With r²SCAN+rVV10, we obtain for an O vacancy near the interface of amorphous HfO2 on one-layer WSe2 (5.2 Å into the amorphous HfO2 from interface 1, at a site bonded to 4 Hf) (remark: one site in one model; a metastable level in HSE06; the same calculation in HSE06 missed its lab check) a (+1/0) charge transition level above the VBM of monolayer WSe2 of 0.95 eV.